{"formula": "monoclinic hafnium(IV) oxide", "sg": "P2_1/c", "case": "V_O-Ti_Hf pair, charge 0, spin 1, on the O site with 3 Hf at a mean 2.08 Å, about C1 symmetry, nucleus: O with 4 Hf at 2.10 to 2.30 Å, 6.01 Å from the atom with the most spin", "xc": "DD-PBE0 on HSE06 geometries", "isotropic hyperfine parameter a for ¹⁷O [MHz]": -5.63, "anisotropic ¹⁷O hyperfine coupling constant b (A∥ = a + 2b) [MHz]": -0.60, "nuclear quadrupole coupling constant of ¹⁷O [MHz]": -1.02, "integrated spin magnetization in the atom's Voronoi volume [electrons]": 0.008}